Cs₂O₃Sn₂ (space group I4/mmm), gap: G0W0, wavelength: 589, thickness: 500 by an independent-particle absorption spectrum (r²SCAN+rVV10, shifted to G0W0's gap) → calculated energy of the absorption threshold above the fundamental gap 0.00 eV, n at 589 nm 2.06, birefringence at 589 nm 0.009